First-principles data

Lu2S2Te (Immm, #71) by rev-vdW-DF2 → lowest ω_opt(Γ) (< 0 if imaginary) -84.04 cm⁻¹
BaMg4In8 (C2/m, #12), neutral magnesium self-interstitial, 26 atoms per supercell, pure elements as reference by PBEsol (remark: doubtful) → formation energy 0.80 eV
La6GaSn2, thin film exposing the (10-10) face, around 7 Å in thickness, indices relative to the ordered structure's axes by r2SCAN → work function 2.64 eV
Nb2WVS8 (Pmm2, #25), neutral niobium vacancy (site 2 of 2), cell size N_atoms = 24 by r2SCAN+D3(BJ) (remark: doubtful: the cell, or its vacuum, may be too small for this result) → mean outward relaxation of the nearest neighbours around the defect 0.098 angstrom, maximum displacement of a host atom from its unrelaxed position 0.670 angstrom
Ta3VN3 (Fmm2, #42) by PET-OMat-S (machine-learned potential) → volume 11.5 A^3/atom
GeP2 (Pa-3) by PET-OMat-S (machine-learned potential) → formation energy 0.06 eV/atom
In5GaAs2Sb4 (Cm, #8) by r2SCAN → formation energy -0.27 eV/atom
(100) CaAuInGa surface (C2/m, #12), 10.4 Å slab by HSE06 → work function 3.19 eV
Ag5In (R32, #155), magnesium-on-indium substitution, 1 out of 4 by r2SCAN → ΔE_sub -0.26 eV
ZrO2 (C2/m), (010) surface, 16.3 Å film by LDA → ionisation energy 6.82 eV
FrTl3I4 (Cmmm), neutral Tl-on-I antisite (next to 1 Fr and 5 Tl), 32-atom cell by HSE12 → computed max. energy gap near EF 1.784 eV, computed gap between the highest occupied and lowest unoccupied levels 0.810 eV, total spin moment per cell 2 μ_B, maximum site-projected spin moment 0.543 μ_B
Ta3Ni (Pm-3n), neutral N interstitial, 32-atom cell by PBEsol → DOS within ~0.4 eV of EF 0.894 states/eV per atom